DFT results

Calculations on the reaction OH* + OctSH → C8H17S* + H2O (OctSH = 1-octanethiol) on amorphous HfO2 with 6.7 OH/nm² (2.39 nm² cell) with r²SCAN+rVV10 (remark: not checked against measurements; one patch of a glass that a learned potential made) yield a ΔE, separated reactants → adsorbed products of -1.21 eV, an energy of the separated products relative to the separated reactants of -0.26 eV, a ΔE, separated reactants → separated products, annealed surface of -0.46 eV and a by-product desorption energy of 0.95 eV.
Calculations on H2 adsorbed on a full inhibitor layer of CF3COOH (bound by CF3COOH → C2O2F3* + ½ H2; 6.1 per nm²) on bare copper(111) (1.48 nm² cell) with r²SCAN+rVV10 yield a d_min(H_molecule–Cu_surface) of 1.78 Å, a maximum H–H bond extension Δr/r0 in the molecule on adsorption of 5 % and a q_Bader of the adsorbed molecule of 0.07 e.